First-principles data

- ordered CdSe0.5Te0.5 [P3m1, No. 156], biaxial ε∥ = +1.5%, (0001) plane: PET-OMat-S (machine-learned potential) strain energy Es 3.130 meV/atom, average in-plane stress (σxx + σyy)/2 (tensile > 0) 0.991 GPa
- TaO2F [P4/mmm], -1.5% uniaxial strain along [110]: PET-OMAD-S (machine-learned potential) strain energy Es 2.158 meV/atom, stress along the uniaxial loading direction (positive for tension) -3.086 GPa
- Mo1 Pt1 [P-6m2, No. 187], biaxial ε∥ = -1%, (0001) plane: PET-OMat-S (machine-learned potential) strain energy Es 3.809 meV/atom, average in-plane stress (σxx + σyy)/2 (tensile > 0) -3.936 GPa
- ordered Mg0.75Zn0.25O [R-3m, No. 166], uniaxially strained by +0.5% along [11-20]: r2SCAN strain energy Es 0.216 meV/atom, stress along the uniaxial loading direction (positive for tension) 1.458 GPa
- Ga4AlP2As3 [R3m], -0.75% biaxial strain in the (0001) plane: GFN1-xTB (tight binding) strain energy Es 1.099 meV/atom, average in-plane stress (σxx + σyy)/2 (tensile > 0) -1.038 GPa
- Al1 Sb1 [Pmmn, No. 59], biaxial ε∥ = +0.8%, (100) plane: SevenNet-0 (machine-learned potential) (remark: doubtful) strain energy Es 0.655 meV/atom, average in-plane stress (σxx + σyy)/2 (tensile > 0) 0.397 GPa
- Al4 Co1 Ir1 [Cmmm, No. 65], uniaxially strained by -0.75% along [100]: MACE-MPA-0 (machine-learned potential) strain energy Es 0.893 meV/atom, stress along the uniaxial loading direction (positive for tension) -2.375 GPa
- Mo2 W1 [Fmmm, No. 69], +4.5% axial strain along [001] at fixed cross-section: PBEsol (remark: doubtful) strain energy Es 39.25 meV/atom